H substituting for N at the 180° domain wall on (11-20) in wurtzite AlN, inversion boundary with armchair structure, defects carrying charge +2, one in each 107 Å² of the wall plane by r²SCAN+rVV10 => shortest bond of H (at its best place at the wall) 1.90 Å, Bader charge of H (at its best place at the wall) -0.88 e, shortest bond of H (in its preferred domain) 2.00 Å, Bader charge of H (in its preferred domain) -0.88 e
O–H⁺ bonded proton at the (010)-plane 180° domain wall in Pca2₁ orthorhombic Hf<sub>0.5</sub>Zr<sub>0.5</sub>O<sub>2</sub>, polar layers in register with no change of tetragonal pattern, alternating cation planes normal to c, defect with q = +1 at (0.25, 0.75, 0.25) referred to the non-polar parent cell, O site in 3-fold coordination, domain boundary area of 53 Å² per defect by r²SCAN+rVV10 (remark: the proton changes its anion as the wall passes) => shortest bond of H (at its best place at the wall) 0.97 Å, Bader charge of H (at its best place at the wall) 0.57 e, shortest bond of H (in its preferred domain) 0.97 Å, Bader charge of H (in its preferred domain) 0.57 e
proton bound to O at the head-to-tail 90° domain wall on (101) in tetragonal PbTiO3, charge: +1, defect position (nonpolar parent cell): (0.5, 0.5, 0), domain-wall area per defect: 89 Å² by r²SCAN+rVV10 => shortest bond of H (at its best place at the wall) 0.97 Å, Bader charge of H (at its best place at the wall) 0.54 e, shortest bond of H (in its preferred domain) 0.97 Å, Bader charge of H (in its preferred domain) 0.54 e
H in place of O at the 180° domain wall on (010) in polar orthorhombic (Pca21) HfO2, with the tetragonal pattern reversed and the polar layers in register, which is locally Pbca, charge +1, defect at (0.25, 0.25, 0.25) of the non-polar parent's cell, 4-fold O site, one defect per 53 Å² of wall by r²SCAN+rVV10 => shortest bond of H (at its best place at the wall) 2.10 Å, Bader charge of H (at its best place at the wall) -0.65 e, shortest bond of H (in its preferred domain) 2.10 Å, Bader charge of H (in its preferred domain) -0.65 e
O–H⁺ bonded proton at the (010)-plane 180° domain wall in Pca2₁ orthorhombic ZrO<sub>2</sub>, tetragonal mode preserved across the wall, polar layers in registry, charge state +1, defect at (0.25, 0.75, 0.25) in the nonpolar parent cell, 3-fold coordinated O site, one defect per 54 Å² of wall by r²SCAN+rVV10 (remark: the proton changes its anion as the wall passes) => shortest bond of H (at its best place at the wall) 0.97 Å, Bader charge of H (at its best place at the wall) 0.57 e, shortest bond of H (in its preferred domain) 0.97 Å, Bader charge of H (in its preferred domain) 0.57 e